DFT results

Pd$_5$Sr$_2$P$_2$ (P4/mmm, no. 123) | r2SCAN | G: 41.0 GPa | Young's modulus: 108 GPa | ν: 0.32 | mass per unit volume: 7.91 g/cc | bulk modulus: 101 GPa | universal elastic anisotropy index: 0.25
SrAu2Br8 (I422) | r2SCAN+rVV10 | volume per atom: 31.0 A^3/atom
Li3LaBi2S6 (C2/m) | r2SCAN | effective hole mass along a direction 12° from the a axis: 0.31 m₀ | effective mass of holes at 12° to the ab-plane normal: 0.98 m₀ | hole effective mass along b: 1.3 m₀
C$_4$H$_{12}$O$_3$P$_2$ (C2/c, no. 15) | r2SCAN+rVV10 | density of states effective mass for electrons: 0.61 m₀ | effective density of states for electrons at T = 300 K: 1.2e+19 cm⁻³ | splitting between the lowest and second-lowest conduction bands: 0.38 eV | hole effective mass m$_h$*: 9.5 m₀ | hole DOS mass m$_{dh}$: 13 m₀ | VB effective density of states at 300 K: 1.1e+21 cm⁻³
Tb2DyYN4 (P2/m) | r2SCAN | effective mass of electrons: 0.19 m₀
PaTaO5 (C2/c, no. 15) | r2SCAN + SOC | spin-orbit-induced spin splitting in the valence band: 0.00 meV | spin-splitting parameter α of the valence band: 0.00 eV Å | CB spin splitting: 0.00 meV | spin-splitting coefficient α for conduction electrons: 0.00 eV Å
Hf$_3$Gd$_4$O$_{12}$ (P$\bar{1}$, no. 2) | r2SCAN | G: 76.5 GPa | Young's modulus: 200 GPa | ν: 0.31 | mass per unit volume: 8.83 g/cc | bulk modulus: 169 GPa | universal elastic anisotropy index: 0.26
MnCdCaF$_6$ (P4$_2$nm, no. 102) | r2SCAN+U | magnetic moment: 0.56 μB/atom
FeZr$_2$ (Pnma, no. 62) | r2SCAN | formation enthalpy: 0.05 eV atom⁻¹
U$_2$TlCs$_3$Se$_6$ (C2/m, no. 12) | r2SCAN+rVV10 | spacing between the uppermost valence band and the next one of like spin: 0.23 eV
MnPbKCl$_5$ (C2/c, no. 15) | r2SCAN+U+rVV10 | centroid of the occupied Mn 3d PDOS (E$_{VBM}$ = 0): -2.75 eV | 3p-projected electron count per Cl site in the occupied bands: 5.6 | centroid of the occupied Cl 3p PDOS (E$_{VBM}$ = 0): -2.06 eV
CaNpO2(SeO3)2 (P-1) | r2SCAN | magnetic moment: 0.00 μB/atom
ZnIn2Ga9 (P4/mmm) | r2SCAN | small-sphere absorption in water over the 400–700 nm range: 4.0 μm²/μm³ | small-sphere absorption in water over the 700–1350 nm range: 1.0 μm²/μm³
Zn$_3$NiLa$_4$ (P4/mmm, no. 123) | r2SCAN | C$_{11}$: 77.8 GPa | C$_{12}$: 39.7 GPa | C$_{13}$: 40.8 GPa | C$_{33}$: 77.3 GPa | C$_{44}$: 6.5 GPa | C$_{66}$: 30.3 GPa
Ir$_2$KAs$_2$ (I4/mmm, no. 139) | r2SCAN | 5d-projected local density of states at the Fermi level per eV per iridium atom: 0.25 | 4s-projected local density of states at the Fermi level per eV per arsenic atom: 0.006 | 4p-projected local density of states at the Fermi level per eV per arsenic atom: 0.27
CeB$_2$C$_2$ (P4/mbm, no. 127) | r2SCAN | ρλ along the worst axis: 26.7 ×10⁻¹⁶ Ω m²
CsGdNiS3 (P21/m) | r2SCAN+rVV10 | formation enthalpy: -1.52 eV atom⁻¹
Ga$_6$Mg$_2$Ca (Immm, no. 71) | r2SCAN | real part of the dielectric function at 633 nm: 5.1 | ε$_2$ at 633 nm: 40
Ga$_3$CuTi$_3$ (C2/m, no. 12) | r2SCAN | d ln μ/d ln V of the magnetic moment μ: 6.80 | bulk modulus: 124 GPa
HfRb$_2$Br$_4$F$_2$ (C2/m, no. 12) | r2SCAN+rVV10 | formation enthalpy: -2.46 eV atom⁻¹
Pd$_8$B$_2$Sb (C2/m, no. 12) | r2SCAN | imaginary part of the interband dielectric function at 0.5 eV: 85 | imaginary part of the interband dielectric function at 0.75 eV: 56 | imaginary part of the interband dielectric function at 1 eV: 42 | imaginary part of the interband dielectric function at 1.25 eV: 29 | imaginary part of the interband dielectric function at 1.5 eV: 24 | imaginary part of the interband dielectric function at 2 eV: 16
CsBaVF6 (Imma) | HSE06 | calculated band gap E$_g$: 3.83 eV
V$_2$Hg$_2$O$_7$ (Pnma, no. 62) | r2SCAN | 5d-projected electron count per Hg site in the occupied bands: 9.8 | centroid of the occupied Hg 5d PDOS (E$_{VBM}$ = 0): -4.88 eV | 3d-projected electron count per V site in the occupied bands: 2.9 | centroid of the occupied V 3d PDOS (E$_{VBM}$ = 0): -3.56 eV | 2p-projected electron count per O site in the occupied bands: 4.8 | centroid of the occupied O 2p PDOS (E$_{VBM}$ = 0): -2.71 eV
CaTl$_2$F$_8$ (C2/m, no. 12) | r2SCAN | effective mass of electrons: 0.63 m₀